TiFe2In (P4/mmm) | PBEsol | elastic constant C12 114.0 GPa | elastic constant C13 126.5 GPa | elastic constant C33 281.6 GPa | elastic constant C44 97.70 GPa | largest spin moment on one atom 0.507 μB | Poisson's ratio (Hill average) 0.281
FeIr2Zn (P4/mmm) | SOGGA (remark: not the ground state) | elastic constant C12 108.4 GPa | elastic constant C13 211.4 GPa | elastic constant C33 340.4 GPa | elastic constant C44 134.4 GPa | largest spin moment on one atom 1.581 μB | Poisson's ratio (Hill average) 0.302
VCo2Pb (Fm-3m) | PBEsol | elastic constant C12 162.1 GPa | elastic constant C44 77.61 GPa | largest spin moment on one atom 1.026 μB | Poisson's ratio (Hill average) 0.370 | longitudinal speed of sound in a polycrystal 4.683 km/s | transverse speed of sound in a polycrystal 2.128 km/s
Pd2NiIn (P4/mmm) | r2SCAN | elastic constant C12 128.2 GPa | elastic constant C13 140.7 GPa | elastic constant C33 209.5 GPa | elastic constant C44 79.06 GPa | largest spin moment on one atom 0.636 μB | Poisson's ratio (Hill average) 0.341
FeIr3 (Pm-3m), on the lattice of UIr3 | PBEsol | elastic constant C12 75.55 GPa | elastic constant C44 109.9 GPa | largest spin moment on one atom 3.157 μB | Poisson's ratio (Hill average) 0.200 | longitudinal speed of sound in a polycrystal 3.871 km/s | transverse speed of sound in a polycrystal 2.371 km/s
PuZn2 (P6/mmm) | PBEsol | elastic constant C12 58.42 GPa | elastic constant C13 43.98 GPa | elastic constant C33 121.4 GPa | elastic constant C44 48.14 GPa | Poisson's ratio (Hill average) 0.244 | longitudinal speed of sound in a polycrystal 3.562 km/s
B2 neptunium monotelluride | PBEsol | elastic constant C12 51.90 GPa | elastic constant C44 51.00 GPa | largest spin moment on one atom 4.260 μB | Poisson's ratio (Hill average) 0.255 | longitudinal speed of sound in a polycrystal 3.348 km/s | transverse speed of sound in a polycrystal 1.919 km/s
TiFe2Zn (P4/mmm), on the lattice of TiFe2Cd | PBEsol (remark: doubtful) | elastic constant C12 63.92 GPa | elastic constant C13 52.97 GPa | elastic constant C33 48.80 GPa | elastic constant C44 58.75 GPa | largest spin moment on one atom 1.810 μB | Poisson's ratio (Hill average) 0.267